DFT results

nitrided GeO2 on (001) germanium, mean line of the regular Ge atoms inside the amorphous GeO2 in a stack
functional: PBEsol ΔSCF on HSE06 geometries
remark: one small model of the interface; includes this model's interface dipole
difference of the Ge 2p binding energy from that of gaseous GeH4 (the solid's counted from the valence band maximum of Ge, and the gas's from the vacuum level): -5.12 eV